{"compound": "monoclinic GaAlCs2S4", "space_group": "C2, No. 5", "system": "+2.4% (001) biaxial strain, out-of-plane dimension fixed", "method": "r2SCAN", "⟨d_NN⟩ [Å]": 2.632, "shortest Al nearest-neighbour distance [Å]": 2.261, "longest Al bond length in the first coordination shell [Å]": 2.263}
{"compound": "tetragonal Ga2InN3", "space_group": "I-4m2, No. 119", "method": "r2SCAN", "remark": "without LO-TO splitting", "top zone-centre optical mode [cm⁻¹]": 660}
{"compound": "monoclinic Al2Ga2N2AsP", "space_group": "P2, No. 3", "system": "(001) plane strained biaxially by +1%", "method": "r2SCAN", "E(ε) − E(0) [meV/atom]": 1.819, "half-trace of the in-plane stress tensor (compression negative) [GPa]": 1.839}
{"compound": "orthorhombic MoTi", "space_group": "Cmmm, No. 65", "system": "uniaxial strain ε = -2.4% along [010]", "method": "PBE", "minimum optical phonon frequency ω_min at the Γ point (imaginary modes negative) [cm⁻¹]": 164.8}
{"compound": "rhombohedral Cu5Ni2", "space_group": "R-3m, No. 166", "system": "(0001) plane strained biaxially by +2.4%", "method": "MEAM (force field)", "volume per atom [Å^3/atom]": 11.9}
{"compound": "rhombohedral HfWCN", "space_group": "R3m, No. 160", "method": "MACE-MPA-0 (machine-learned potential)", "stiffness matrix element C44 [GPa]": 143.5, "Poisson's ratio (Hill)": 0.320, "longitudinal wave velocity of the polycrystalline aggregate [km s⁻¹]": 5.451, "v_t (polycrystal) [km s⁻¹]": 2.807, "Θ_D (elastic) [K]": 420.1}
{"compound": "FePd", "space_group": "Pm-3m", "system": "at 1.5 GPa", "method": "LDA", "remark": "not the ground state", "volume per atom [Å^3/atom]": 12.9}
{"compound": "orthorhombic Zn3STe2", "space_group": "C222, No. 21", "system": "(001) plane strained biaxially by -1.2%", "method": "PBE", "calculated min. direct gap [eV]": 1.040}
{"compound": "orthorhombic AlGa2In2N5", "space_group": "Imm2, No. 44", "method": "GFN1-xTB (tight binding)", "volume per atom [Å^3/atom]": 14.2}
{"compound": "monoclinic GaIn3Cu4O8", "space_group": "C2/m, No. 12", "method": "MACE-MPA-0+D3(BJ) (machine-learned potential)", "bulk modulus K [GPa]": 124}
{"compound": "monoclinic RbCs5Cl6", "space_group": "P2/m, No. 10", "method": "HSE06", "calculated band gap [eV]": 6.30}
{"compound": "tetragonal PdPtCo6", "space_group": "P4/mmm, No. 123", "method": "EAM (force field)", "minimum optical phonon frequency ω_min at the Γ point (imaginary modes negative) [cm⁻¹]": 103.9}
{"compound": "orthorhombic Zn3Cd4S7", "space_group": "Imm2, No. 44", "method": "TPSS", "volume per atom [Å^3/atom]": 23.2}
{"compound": "A15 GaV3", "method": "PBEsol", "volume per atom [Å^3/atom]": 13.3}
{"compound": "Ga4AlP2Sb3", "space_group": "R3m", "method": "PET-OMat-S (machine-learned potential)", "minimum optical phonon frequency ω_min at the Γ point (imaginary modes negative) [cm⁻¹]": 35.50}
{"compound": "cubic InAuRb2I6", "space_group": "Fm-3m, No. 225", "method": "PBE", "volume per atom [Å^3/atom]": 42.3}